r²SCAN run on PtSe2, atomically thin sheet, +1% uniaxial strain in its plane, at right angles to a shortest lattice vector (remark: doubtful) finished: CBM effective mass = 0.31 m₀
GGA-PBE run on SiGe in Imm2 finished: bulk modulus = 74 GPa